Computed values

pristine Ti(0001), ordered monolayer of the carboxylic acid C13H26O2 (R-COOH → RCOO* + ½ H2, R = dodecyl), Γ = 5.39 molecules nm⁻², 2/cell
functional: r²SCAN+rVV10 on rev-vdW-DF2 geometries
remark: not checked against measurements; r2SCAN+rVV10's magnetism here may be an artefact
work function of the surface without the monolayer: 4.62 eV

gaseous Si(NCO)3, name: tris(isocyanato)silicon
functional: binary-encounter-Bethe (BEB) theory on G0W0 levels//ωB97X-D3(BJ)
remark: this method missed its lab check
peak electron-impact total ionization cross section (TICS): 16.0 Å²